Computed values

AgCuAl₂ (space group Pmm2), In on the Ag site (In_Ag), 25% In; DFT (PBE); electronic density of states near the Fermi level (within about 0.4 eV): 0.330 states/eV per atom
NiCu2 (space group Immm); DFT (PBEsol) (remark: doubtful); electronic density of states near the Fermi level (within about 0.4 eV): 0.793 states/eV per atom
Al₂Cu (space group Immm), B on the Al site (B_Al), 1 in 18; DFT (PBEsol); electronic density of states near the Fermi level (within about 0.4 eV): 0.319 states/eV per atom
NbP (space group P-6m2), Cr substituting for Nb, under +1.5% of biaxial strain in the (0001) plane, 25% Cr; DFT (PBEsol); electronic density of states near the Fermi level (within about 0.4 eV): 0.430 states/eV per atom